DFT results

According to ωB97M(2)//PBE0-D3(BJ), the gas-phase reaction TiCpH(NMe2)2 → TiCp(NMe2) + HNMe2 (remark: not checked against measurements; the saddle lies below the separated products; the program warned about an electronic state; the products need a change of spin) has a Δ‡H at 298 K (one step) of 172.0 kJ mol⁻¹.
According to scalar-relativistic PBE0, a neutral C atom interacting with a neutral Ag atom in vacuum (lowest-energy state found, with respect to the isolated atoms) (remark: not checked against measurements) has a pair potential V(r) at r = 1 Å of 37.53 eV, a pair potential V(r) at r = 1.1 Å of 22.62 eV, a pair potential V(r) at r = 1.2 Å of 13.32 eV, a pair potential V(r) at r = 1.3 Å of 7.451 eV, a pair potential V(r) at r = 1.4 Å of 3.732 eV and a pair potential V(r) at r = 1.5 Å of 1.386 eV.
At the r²SCAN+rVV10 level, the etch step COF2(g) → COF (on 1 Al and 1 N) + F (on 1 Al) (COF2 breaking its C-F bond) on bare AlN(10-10) (0.93 nm² cell) shows a slab HOMO energy vs. vacuum before the reaction step of -5.85 eV, a slab LUMO energy vs. vacuum before the reaction step of -2.73 eV and a Δμz per cell (surface with adsorbed products − initial surface, z pointing out of the surface) of -0.41 e Å.
According to LAK on r²SCAN geometries, an O atom (bonded to 2 In and 2 Zn; 2.99 Å from the defect) at an O vacancy (charge +2; the missing O was bonded to 3 In and 1 Zn; nearest metals Zn at 1.7 Å, In at 2.6 Å, In at 2.7 Å, In at 2.8 Å and Zn at 3.2 Å) in a-InZnO (In:Zn = 1:3) (remark: such values missed their lab check; a learned potential made the glass; includes a lasting rearrangement of the glass) has a ¹⁷O quadrupolar coupling constant C_Q of -1.44 MHz.
According to optB88-vdW//rev-vdW-DF2, the reaction Ru(CH2CHCHCH2)(CO)3(g) + 1/3 (CH3)3CNH2(g) → Ru(s) + CH2CHCHCH2(g) + 5/6 CH3CCH(g) + 3/2 CO2(g) + 1/3 HCN(g) (remark: this method missed its lab check, putting depositions too far uphill) has an E_elec(products) − E_elec(reactants) of 1.73 eV, a free energy of reaction, ΔGr, at 200 °C and a partial pressure of 1 bar for each gas of -0.02 eV, a free energy of reaction, ΔGr, at 300 °C and a partial pressure of 1 bar for each gas of -0.36 eV and a free energy of reaction, ΔGr, at 400 °C and a partial pressure of 1 bar for each gas of -0.69 eV.
According to transition-state theory on ωB97M-V//r²SCAN+rVV10, the reaction [C2H5O]* + MoO2Cl2 → Cl* + [C2H5O]MoO2Cl at a full inhibitor layer of ethanol (bound by EtOH + OH* → C2H5O* + H2O; 3.4 per nm²) on amorphous WO3 slab with a surface OH density of 4.1 per nm², modeling the native oxide on tungsten (1.46 nm² supercell, gas pressure 10 Pa) (remark: not checked against measurements; from a constrained structure, not a true saddle; one patch of a glass that a learned potential made; the products lie above the transition state; with estimated vibrations) has a log10 of net reaction events per site per second at 250 °C, disregarding competing reactions of -13.8, a log10 of net reaction events per site per second at 400 °C, disregarding competing reactions of -10.8 and a log10 of net reaction events per site per second at 550 °C, disregarding competing reactions of -8.8.
At the transition-state theory on r²SCAN+rVV10 level, a lone Co adatom on 1.5% biaxially compressed Cu(100) (remark: not checked against measurements) shows a hopping rate per path in the easiest direction at 25 °C of 480 s⁻¹, a hopping rate per path in the easiest direction at 100 °C of 47000 s⁻¹, a hopping rate per path in the easiest direction at 250 °C of 8.6e+06 s⁻¹ and a hopping rate per path in the easiest direction at 400 °C of 1.5e+08 s⁻¹.
According to r²SCAN+rVV10, the reaction Si-CH3 + HCl → Si-Cl + CH4 of one molecule with one Si-CH3 bond in Si30C10O55H30 model of organosilicate glass (SiCOH) with a methyl-to-silicon ratio of 1:3 (search over bonds of this kind, lowest result) (remark: barely checked against measurements; the glass is a bond-switching model; probably about 0.2 eV too low, to judge by coupled cluster on molecules) has a ΔE‡ (relative to the separated gas molecule and glass) of 1.49 eV.
According to r²SCAN+rVV10, WCl5 adsorbate on a dried a-SiO2 slab with strained, exposed Si and 1.4 free OH groups/nm² (adsorbed without dissociation, 0.69/nm²) (remark: one small patch, and a learned potential made the glass; the surface is metastable, as it has a lower form; at best metastable, as a reacted form is lower in r2SCAN+rVV10; a bond of the surface opens) has a min. d(W–O), adsorbate W to surface O of 1.93 Å, a shortest O-H···Cl hydrogen bond length, from surface H to acceptor Cl of 2.08 Å and a maximum change in W–Cl bond length upon adsorption of 0.152 Å.
According to RPBE//rev-vdW-DF2, *CH3CH2CH2CH3 → *CH3CH2CH2CH2 + *H on t-WSi2(112) (tetragonal phase, Si-terminated) (remark: not checked against measurements) has a surface reaction energy ΔE, each adsorbate in its own cell of -0.68 eV.
According to scalar-relativistic PBE0, a neutral C atom interacting with a neutral Pt atom in vacuum (collision treated classically, repulsive wall only, lowest state found, as a function of relative translational energy) (remark: not checked against measurements) has a MTCS at 100 eV of 2.57 Å², a MTCS at 300 eV of 1.62 Å², a MTCS at 1000 eV of 0.825 Å² and a MTCS at 3000 eV of 0.386 Å².
According to r²SCAN + one-dimensional multiphonon theory with HSE06 coupling, N at a substitutional site in diamond cubic elemental silicon (total magnetic moment 1 μB for q = 0 and 0 μB for q = -1) (remark: such values missed their lab check badly, and real capture can be far faster) has an electron capture cross section by direct multiphonon emission at room temperature for the defect in charge state 0 of 2.2e-14 cm².